| compound | symmetry | functional | result |
|---|---|---|---|
| trigonal CaZn2F6 | P-31m | r2SCAN | average Bader volume of Ca 12.1 Å³; average Bader volume of Zn 8.5 Å³; average Bader volume of F 14.6 Å³ |
| hexagonal Tm8CoIn3 | P63mc | r2SCAN | average Bader volume of Tm 19.8 Å³; average Bader volume of Co 31.0 Å³; average Bader volume of In 39.4 Å³ |
| Ba6Au5Sn | Immm | r2SCAN | average Bader volume of Ba 27.9 Å³; average Bader volume of Au 37.0 Å³; average Bader volume of Sn 42.8 Å³ |
| trigonal Ca3Be2TiSi2As6O20 | P-3c1 | r2SCAN | average Bader volume of Ca 11.7 Å³; average Bader volume of Be 1.4 Å³; average Bader volume of Ti 6.8 Å³; average Bader volume of Si 2.8 Å³; average Bader volume of As 18.8 Å³; average Bader volume of O 14.8 Å³ |
| orthorhombic CsErZnSe3 | Cmcm | r2SCAN+rVV10 | average Bader volume of Cs 37.1 Å³; average Bader volume of Er 15.3 Å³; average Bader volume of Zn 14.1 Å³; average Bader volume of Se 36.0 Å³ |
| trigonal Ba2Pd12As7 | P-3 | r2SCAN | average Bader volume of Ba 23.3 Å³; average Bader volume of Pd 17.5 Å³; average Bader volume of As 17.4 Å³ |
| monoclinic La4ScS7 | Cm | r2SCAN+rVV10 | average Bader volume of La 21.2 Å³; average Bader volume of Sc 10.9 Å³; average Bader volume of S 29.0 Å³ |
| orthorhombic CsTmCdTe3 | Cmcm | r2SCAN+rVV10 | average Bader volume of Cs 39.2 Å³; average Bader volume of Tm 16.8 Å³; average Bader volume of Cd 21.9 Å³; average Bader volume of Te 46.6 Å³ |
| monoclinic LaRhCuSn2 | P21/m | r2SCAN | average Bader volume of La 23.1 Å³; average Bader volume of Rh 23.0 Å³; average Bader volume of Cu 17.1 Å³; average Bader volume of Sn 22.9 Å³ |
| rhombohedral Ni2Cu3 | R-3m | r2SCAN | average Bader volume of Ni 10.9 Å³; average Bader volume of Cu 11.1 Å³ |
| Ba2CaAg2CuF14 | C2/c | r2SCAN+U | average Bader volume of Ag 12.3 Å³; average Bader volume of Ba 23.5 Å³; average Bader volume of Ca 11.4 Å³; average Bader volume of Cu 9.1 Å³; average Bader volume of F 13.7 Å³ |
| orthorhombic Sc5ZrRu6 | Immm | r2SCAN | average Bader volume of Sc 10.0 Å³; average Bader volume of Zr 13.0 Å³; average Bader volume of Ru 22.4 Å³ |